DFT results

r2SCAN+rVV10 gives a single F atom on free-standing monolayer 1H-MoS₂ with two S vacancies, one per face, as close together as possible (remark: bonds of the sheet break open; only between two bound sites, not for getting free; leaving the opening costs more) a zero-point correction to the barrier to pass through the sheet from where it lands of -0.01 eV.